DFT (LDA) predicts that Tl₂ZnF₄ (I4/mmm) (+2% biaxial strain parallel to (001), zero out-of-plane strain) has a calculated Eg of 3.57 eV.
HSE06+SOC gives Ba2CaSb2 (P-3m1) a calculated Eg of 0.65 eV.
DSH gives C₄Br₄S₃ (P1̄) (+1.5% biaxial strain parallel to (010), zero out-of-plane strain) a calculated Eg of 4.16 eV.
DFT (r2SCAN) gives AgPd₅Cd₂ (I4/mmm) a calculated Eg of 0.00 eV.
hybrid DFT (HSE06) predicts that Ga2Al2BAs5 (R3m) (-3.6% uniaxial strain along [0001]) has a calculated Eg of 0.86 eV.
rVV10 gives C₈H₄N₂Se₂ (P2₁/c) a calculated Eg of 2.60 eV.
hybrid DFT (HSE06) predicts that paramontroseite VO₂ (-0.8% biaxial strain parallel to (010)) (remark: doubtful) has a calculated Eg of 0.80 eV. In the lab, unstrained VO2 (monoclinic, P21/c) shows an optical gap of 0.62 eV (semiconducting phase, just below the 340 K transition, optical measurements).
ωB97X predicts that Ba4PBiSe (I4mm) has a calculated Eg of 4.40 eV.
DFT-PBEsol gives SnTi3C2Se2 (P3m1) (at 6 GPa) a calculated Eg of 0.00 eV.
hybrid DFT (HSE06) gives Fe3Pt12Cu (P4/mmm) (remark: not the ground state) a calculated Eg of 0.00 eV.
vdW-DF-cx predicts that B2 NiTi (Pm3̄m) has a calculated Eg of 0.00 eV. Experimentally, it has a band gap of 0 eV (austenite, metallic, no gap).
B3LYP+SOC gives ordered Ba₀.₈Ca₀.₂O (I4/m) a calculated Eg of 3.94 eV.